{"compound": "bare Co(0001)", "system": "surface Co atom (bonded to 9 Co, and to 2 C and Ru of the adsorbate; 0.1 Å above the adsorbate-free surface's top heavy atom) beside intact adsorbed (benzene)(1,3-cyclohexadiene)ruthenium, coverage 1.19 per nm²", "method": "r2SCAN on r2SCAN+rVV10 geometries", "remark": "partly dissociated, with a bond stretched by over 18%", "Co Bader charge (ground state) [e]": 0.12, "Bader charge of Co with the core hole (hole charge included) [e]": 0.03, "m_spin at the Co site (ground state) [μB]": 1.40, "m_spin at the Co site (core hole present) [μB]": 0.26}